First-principles data

Within r²SCAN, Re at the bcc Mo Σ17 (530)[001] symmetric tilt grain boundary (lowest-energy site, one solute atom per 0.87 nm²) is found to have a shortest Re-Mo distance from the solute of 2.47 Å, a Bader charge of the Re solute of -0.80 e and a Voronoi volume of the Re solute of 15.7 Å³.